Calculated properties

According to DFT (PBEsol), Hf2ZrFe6Al3 (Immm, orthorhombic) has a mass density of 9.036 g/cm³, a mean nearest-neighbor separation of 2.575 angstrom, a unit cell dimension a of 4.215 angstrom, a b lattice parameter of 5.961 angstrom, a lattice parameter c of 12.64 angstrom and an average bond length from Hf to its 8 closest atoms of 2.580 angstrom.
According to hybrid DFT (HSE06), BaCaCdPBi (Cmc21, orthorhombic) has a mass density of 5.710 g/cm³, a mean nearest-neighbor separation of 2.960 angstrom, a unit cell dimension a of 4.545 angstrom, a b lattice parameter of 18.71 angstrom, a lattice parameter c of 7.248 angstrom and an average bond length from P to its 8 closest atoms of 3.080 angstrom.
According to DFT (r2SCAN), Ti3Co2Ru2Al (C2/m, monoclinic) has a mass density of 7.528 g/cm³, a mean nearest-neighbor separation of 2.575 angstrom, an average bond length from Ru to its 8 closest atoms of 2.600 angstrom and an average bond length from Co to its 8 closest atoms of 2.600 angstrom.
At the r2SCAN+rVV10 level, AlB5N6 (P-62m) shows a mass density of 2.407 g/cm³, a mean nearest-neighbor separation of 1.483 angstrom, a unit cell dimension a of 4.515 angstrom, a lattice parameter c of 6.450 angstrom, an average bond length from B to its 3 closest atoms of 1.467 angstrom and an average bond length from Al to its 3 closest atoms of 1.721 angstrom.
According to DFT (r2SCAN), Hf6Ta2Si2GeC (C2) has a mass density of 12.77 g/cm³, a mean nearest-neighbor separation of 2.624 angstrom, a unit cell dimension a of 5.121 angstrom, a b lattice parameter of 9.022 angstrom, a lattice parameter c of 8.856 angstrom and a ∠(a, c) of the conventional cell of 90.35 degrees.
According to DFT (PBEsol), Eu4NiPtCu2Al8 (Cm) has a mass density of 6.490 g/cm³, a mean nearest-neighbor separation of 2.596 angstrom, a unit cell dimension a of 8.209 angstrom, a b lattice parameter of 14.05 angstrom, a lattice parameter c of 5.725 angstrom and a ∠(a, c) of the conventional cell of 111.0 degrees.
At the DFT (PBEsol) level, K8CoCuP4 (P2/m, monoclinic) shows a mass density of 2.051 g/cm³, a mean nearest-neighbor separation of 2.805 angstrom, a unit cell dimension a of 9.198 angstrom, a b lattice parameter of 5.508 angstrom, a lattice parameter c of 9.521 angstrom and a ∠(a, c) of the conventional cell of 110.2 degrees.
At the DFT (r2SCAN) level, Sn2Si5GeC2 (Cm, monoclinic) shows a mass density of 4.403 g/cm³, a mean nearest-neighbor separation of 2.122 angstrom, a unit cell dimension a of 13.16 angstrom, a b lattice parameter of 3.238 angstrom, a lattice parameter c of 9.877 angstrom and a ∠(a, c) of the conventional cell of 121.7 degrees.
At the DFT (r2SCAN) level, Zr6CN4O (C2) shows a mass density of 7.119 g/cm³, a mean nearest-neighbor separation of 2.253 angstrom, a unit cell dimension a of 5.642 angstrom, a b lattice parameter of 9.792 angstrom, a lattice parameter c of 5.651 angstrom and a ∠(a, c) of the conventional cell of 109.4 degrees.
At the DFT (PBEsol) level, MgHg3STe3 (Amm2) shows a mass density of 6.783 g/cm³, a mean nearest-neighbor separation of 2.669 angstrom, a unit cell dimension a of 4.499 angstrom, a b lattice parameter of 8.970 angstrom, a lattice parameter c of 12.63 angstrom and an average bond length from Hg to its 4 closest atoms of 2.751 angstrom.
At the DFT (r2SCAN) level, La2Pd5Pt7Sb2 (Fmm2) shows a mass density of 14.29 g/cm³, a mean nearest-neighbor separation of 2.839 angstrom, a unit cell dimension a of 8.274 angstrom, a b lattice parameter of 8.275 angstrom, a lattice parameter c of 16.42 angstrom and an average bond length from Pd to its 12 closest atoms of 2.918 angstrom.
According to hybrid DFT (HSE06), MgZn5STe4Se (Pm) has a mass density of 4.989 g/cm³, a mean nearest-neighbor separation of 2.527 angstrom, a unit cell dimension a of 7.367 angstrom, a b lattice parameter of 4.235 angstrom, a lattice parameter c of 10.38 angstrom and a ∠(a, c) of the conventional cell of 90.32 degrees.
According to rev-vdW-DF2, HfPt2Se4S2 (P1) has a mass density of 8.070 g/cm³, a mean nearest-neighbor separation of 2.487 angstrom and an average bond length from S to its 3 closest atoms of 2.464 angstrom.
At the hybrid DFT (HSE06) level, Li3AcAsP (C2/m, monoclinic) shows a mass density of 5.000 g/cm³, a mean nearest-neighbor separation of 2.703 angstrom, a unit cell dimension a of 16.16 angstrom, a b lattice parameter of 4.355 angstrom, a lattice parameter c of 7.548 angstrom and a ∠(a, c) of the conventional cell of 117.8 degrees.
According to hybrid DFT (HSE06), LiCuAg2ZrSe4 (P-42m, tetragonal) has a mass density of 5.106 g/cm³, a mean nearest-neighbor separation of 2.556 angstrom, a unit cell dimension a of 6.186 angstrom, a lattice parameter c of 5.893 angstrom, an average bond length from Ag to its 4 closest atoms of 2.679 angstrom and an average bond length from Cu to its 4 closest atoms of 2.472 angstrom.
At the DFT (PBEsol) level, FeSbTe (Pnma) (remark: not the ground state) shows a mass density of 6.266 g/cm³, a mean nearest-neighbor separation of 2.453 angstrom, a unit cell dimension a of 12.99 angstrom, a b lattice parameter of 4.365 angstrom, a lattice parameter c of 5.704 angstrom and an average bond length from Fe to its 4 closest atoms of 2.480 angstrom. When FeSbTe (arsenopyrite type, P21/c) is measured, the density is 7.97 g/cm³ (298 K, X-ray density).